First-principles data

[r2SCAN+rVV10] AgSb2S3Cl (P21/m): formation energy from the elements = -0.4 eV per atom
[r2SCAN+rVV10] Na7TlSe2 (I4/mmm): formation energy from the elements = -0.8 eV per atom
[r²SCAN] CaZn2P2 (P-3m1): formation energy from the elements = -0.8 eV per atom
[rev-vdW-DF2] LiGa(CN2)2 (C222): formation energy from the elements = -0.3 eV per atom
[r2SCAN+rVV10] Rb2CdSiTe4 (C2): formation energy from the elements = -0.7 eV per atom
[HSE06] SrHgS2 (strontium mercury sulfide) (R-3m): formation energy from the elements = -1.3 eV per atom
[r²SCAN] CsNb2HO5 (I41md): formation energy from the elements = -2.4 eV per atom
[r2SCAN+rVV10] CsIO3 (Pmn21): formation energy from the elements = -1.1 eV per atom [observed: CsIO3 (phase not stated): formation enthalpy -525.9 kJ/mol (298 K)]
[r²SCAN] intermetallic Na2Au3Sn (R-3m): formation energy from the elements = -0.4 eV per atom
[r²SCAN] Ti4InB2C2 (R3m): formation energy from the elements = -0.9 eV per atom
[r2SCAN+rVV10] HgCrO4 (mercury chromium oxide) (C2/c): formation energy from the elements = -1.3 eV per atom
[r2SCAN+rVV10] SrScSbTe (P4/mmm): formation energy from the elements = -1.3 eV per atom